DFT results

polar Pca2₁ ZrO<sub>2</sub> containing Ca on 6.25% of cation sites together with compensating O-site vacancies on 3.12% of O sites (in-plane lattice fixed to the polar phase's (001) plane at -2% biaxial strain, most stable orientation of this phase, one Zr<sub>30</sub>Ca<sub>2</sub>O<sub>62</sub> special quasirandom structure) was studied in r2SCAN (remark: not checked against measurements; the monoclinic phase is strongly distorted), where its energy difference with respect to the film in the monoclinic phase equals -4.8 meV per formula unit.

Within r2SCAN, antipolar o-ZrO<sub>2</sub> (Pbca) with 6.25% Mg cation substitution compensated by 3.12% vacancies on the O sublattice (in-plane lattice fixed to the polar phase's (001) plane at -2% biaxial strain, most stable orientation of this phase, one Zr<sub>30</sub>Mg<sub>2</sub>O<sub>62</sub> special quasirandom structure) (remark: not checked against measurements) is found to have an energy difference with respect to the film in the monoclinic phase of 6.3 meV per formula unit.

Within PBEsol, antipolar o-Hf<sub>0.5</sub>Zr<sub>0.5</sub>O<sub>2</sub> (Pbca) with 12.5% Ga cation substitution compensated by 3.12% vacancies on the O sublattice (in-plane lattice fixed to the polar phase's (111) plane at -2% biaxial strain, most stable orientation of this phase, one Hf<sub>14</sub>Zr<sub>14</sub>Ga<sub>4</sub>O<sub>62</sub> special quasirandom structure) (remark: not checked against measurements; the monoclinic phase is strongly distorted) is found to have an energy difference with respect to the film in the monoclinic phase of 25.2 meV per formula unit.